Simulation summary

We ran r2SCAN (VASP, on a learned potential's structure, repeats: 2x2x1) on the silicon atom hopping along the O-Si⁴⁺-O linkage at a rough interface between Si(001) and SiO₂ (around site 22, Si-O-Si bond angles of 145° and 130°) and found that its formation energy relative to the atom in crystalline Si is 4.63 eV. When Al for Si in the film (site 4, with 6 Ti, 2 Ge and 2 Si as neighbours) at a contact of amorphous Ti0.62(Si,Ge)0.38 on Si0.5Ge0.5, sample 4 is calculated with r2SCAN (VASP, relaxed, k points: 4), the segregation energy from the bulk is -0.23 eV, the shift of the electron barrier is -0.02 eV and the volume added by the dopant is 1.04 Å³. We ran r2SCAN (VASP, relaxed) on the As-for-Si substitution in layer 1 of a-Ti₀.₅₀Si₀.₅₀/Si interface sample 7 (site 3, NN: 4 Ti + 2 Si) and found that its segregation energy from the bulk is -1.19 eV, its shift of the electron barrier is -0.04 eV and its volume added by the dopant is 3.12 Å³. We ran r2SCAN (VASP, on a learned potential's structure, cutoff ev: 450, mesh ang: 32, semicore: True) on a (10-11) grain boundary in Ru with interstitial C at site 3 and substitutional C at the loose site (2-fold supercell) and found that its segregation energy per defect is 0.0800 eV and its boundary energy is 0.69 J/m². When the O/Mo(110) system at an applied strain of +6% is calculated with the mean of r2SCAN and BEEF-vdW, the O adsorption energy at 1/4 ML is -4.29 eV, the O adsorption energy from 1/4 to 1/2 ML is -4.02 eV, the O adsorption energy from 1/2 to 1 ML is -3.58 eV, the change in work function at 1/4 ML is 0.02 eV, the upright O vibration at 1/4 ML is 414 cm⁻¹ and the energy of swapping the top two layers under oxygen is 0.00 eV/atom. When the Ru grain boundary on (10-11) with interstitial hole 2 occupied by O is calculated with r2SCAN (our DFT code, on a learned potential's structure, grain ang: 14, mesh ang: 32), the segregation energy per defect is -1.39 eV and the boundary energy is -1.07 J/m². When O on a monolayer Hf skin over a Nb interlayer on Hf(0001) is calculated with the mean of r2SCAN and BEEF-vdW, the O adsorption energy at 1/4 ML is -6.44 eV, the O adsorption energy from 1/4 to 1/2 ML is -6.08 eV, the O adsorption energy from 1/2 to 1 ML is -5.47 eV, the upright O vibration at 1/4 ML is 452 cm⁻¹ and the energy of swapping the top two layers under oxygen is 0.56 eV/atom. When a-Ti₀.₅₀Si₀.₅₀/Si interface model 7 with Sn_Si in plane 3 (site 1, 4 Si in the first shell) is calculated with r2SCAN, the volume added by the dopant is 8.15 Å³, the energy left once the dopant is taken out is -3e-05 eV and the volume change left once the dopant is taken out, in size is 0.12 Å³. We ran HSE06 (VASP, unrelaxed, k points: 2) on a-Ti₀.₅₀Si₀.₅₀/Si interface model 14 with P_Si in plane 3 (site 1, 4 Si in the first shell) and found that its segregation energy from the bulk is -0.16 eV and its shift of the electron barrier is -0.250 eV. When the Rh Σ9(114) GB with interstitial Si (site 2), interstitial B (site 3) and substitutional B (small-volume site) is calculated with r2SCAN, the segregation energy per defect is -0.18 eV, the boundary energy is 1.04 J/m², the excess volume is 1.03 Å and the specific resistance is 0.778 fΩ m². We ran BEEF-vdW (VASP) on oxygen on Pt(111), after 1 L of O2 at 450 K and found that its adsorption energy of the last O atoms is -0.95 eV and its mean O adsorption energy is -0.95 eV. We ran r2SCAN (our DFT code, on a learned potential's structure, coarse mesh) on a (11-21) grain boundary in Ru with S in hole 1 and S in hole 2 and S for its roomy atom and S for its tight atom and found that its segregation energy per defect is -1.92 eV.